Calculated properties

| crystal | space group | case | theory | remark | ΔE_form at ε_vol = -1.5% (hydrostatic), q = -1, EF at VBM [meV] | ΔE_form at ε_vol = +1.5% (hydrostatic), q = -1, EF at VBM [meV] | change in defect formation energy at -2% biaxial strain in the (001) plane for charge state -1, with the Fermi level at the VBM [meV] | change in defect formation energy at +2% biaxial strain in the (001) plane for charge state -1, with the Fermi level at the VBM [meV] | ΔE^f (q = -1, EF = Ev, σ ∥ [100], ε = -1%) [meV] | ΔE^f (q = -1, EF = Ev, σ ∥ [100], ε = +1%) [meV] |
|---|---|---|---|---|---|---|---|---|---|---|
| rutile GeO₂ | P4₂/mnm | As(Ge), energetically preferred configuration in each charge state | hybrid DFT (HSE06) | not checked against measurements | 257 | -247 | 398 | -304 | 53 | -44 |